DFT-HSE06 predicts that electrons in TlNdSe2 [R-3m] has a Seebeck coefficient at 600 K (doping 1e+18 per cm³) of -689 μV/K, a Seebeck coefficient at 600 K (doping 1e+19 per cm³) of -491 μV/K, a Seebeck coefficient at 600 K (doping 1e+20 per cm³) of -295 μV/K and a Seebeck coefficient at 600 K (doping 1e+21 per cm³) of -116 μV/K.

DFT-r2SCAN predicts that sulvanite-type copper tantalum selenide has a rms displacement along one axis at 298 K (Cu) of 0.120 Å, a rms displacement along one axis at 298 K (Ta) of 0.081 Å and a rms displacement along one axis at 298 K (Se) of 0.101 Å.

r²SCAN + spin-orbit coupling gives mobile electrons in monoclinic aluminum niobate [C2/m] a Seebeck coefficient at 900 K (doping 1e+18 per cm³) of -754 μV/K, a Seebeck coefficient at 900 K (doping 1e+19 per cm³) of -556 μV/K, a Seebeck coefficient at 900 K (doping 1e+20 per cm³) of -358 μV/K and a Seebeck coefficient at 900 K (doping 1e+21 per cm³) of -170 μV/K.

r²SCAN+rVV10 gives TeSeF [P-1] (remark: without LO-TO splitting) a highest zone-center phonon frequency of 311 cm-1.

DFT-r2SCAN gives YCuSnSe3 [P21/m] (at 300 K) a frequency below which heat is carried (50%) of 30 cm-1 and a frequency below which heat is carried (90%) of 119 cm-1.

r²SCAN+U predicts that Li8CoO6 [P63cm] has a mean phonon frequency (Li) of 438 cm-1, a mean phonon frequency (Co) of 301 cm-1 and a mean phonon frequency (O) of 402 cm-1.

DFT-r2SCAN gives Na2ZnGe2S6 [Cc] (remark: signs depend on the cell's orientation) an ions' part of the Pockels coefficient (r62) of 0.44 pm/V, an ions' part of the Pockels coefficient (r21) of 0.52 pm/V, an ions' part of the Pockels coefficient (r11) of 0.35 pm/V, an ions' part of the Pockels coefficient (r13) of -0.31 pm/V, an ions' part of the Pockels coefficient (r51) of -0.30 pm/V and an ions' part of the Pockels coefficient (r53) of 0.06 pm/V.

DFT-r2SCAN predicts that breithauptite (nickel antimonide) [P63/mmc] has an electron phonon coupling lambda of 0.28, a three lowest branches share of lambda of 42 %, a superconducting temperature of 0.00 K, a superconducting temperature anisotropic of 0.00 K, a Sommerfeld coefficient with phonon enhancement of 2.4 mJ/(K² mol of formula units) and a states of both spins at Fermi level of 0.41 per eV per atom.

DFT-r2SCAN predicts that sodium aluminum molybdate (NaAlMo2O8) [C2/c] has a highest phonon frequency of 1012 cm-1, a highest longitudinal phonon frequency at gamma of 1012 cm-1, a mean phonon frequency of 401 cm-1, a Debye temperature of the mean phonon frequency of 770 K, a widest phonon gap of 214 cm-1 and a zero point energy of 74.7 meV/atom.

DFT-r2SCAN gives zinc oxide (ZnO) [P63mc] a refractive indices for light polarised (across c) of 2.106 and a refractive indices for light polarised (along c) of 2.112. In the lab, ZnO (wurtzite, P63mc) shows a refractive index of 2.02 (single crystal, at 589 nm, in the basal plane, 298 K). In the lab, ZnO (α) shows a refractive index of 2.0147 (single crystal, at 600 nm, along c, 298 K).

r²SCAN+U and HSE06 gives BaMn(AsO4)2 [C2/m] a static dielectric constant of 11.3.

DFT-r2SCAN predicts that Mg6CdZnO8 [P4/mmm] has a formation energy of -2.51 eV/atom.